First-principles data

formula & space group & theory & remark & E_AFM − EFM (RPA) [meV per magnetic atom] \\
\hline
NaYVO₄ & P4̄2₁m & the RPA on the spins' coupling (on r²SCAN+U's orbitals) & - & -45 \\
AlVMoO₄ & Imma & the RPA on the spins' coupling (on r²SCAN+U's orbitals) & - & -445 \\
CrOF & Pmn2₁ & the RPA on the spins' coupling (on r²SCAN+U's orbitals) & - & -10 \\
La2NiMnO6 & Cc & the RPA on the spins' coupling (on r²SCAN+U's orbitals) & - & -45 \\
CoCrF7 & P1 & the RPA on the spins' coupling (on r²SCAN+U's orbitals) & - & -47 \\
(H₃O)Fe₂O(AsF₆)₄F & Pmc2₁ & the RPA on the spins' coupling (on r²SCAN+U's orbitals) & - & -208 \\
Cu(C₁₀H₁₀N₄)(NO₃)₂ & P1̄ & the RPA on the spins' coupling (on r²SCAN+U's orbitals) & too small to rank the orders & 0.0 \\
FeCN₃H₆S₂ & C2/c & the RPA on the spins' coupling (on r²SCAN+U's orbitals) & - & -559 \\